Computed values

r2SCAN run on YAgS2 in P3m1, (11-20) surface, 10.0 Å film finished: calculated minimum direct energy gap = 2.505 eV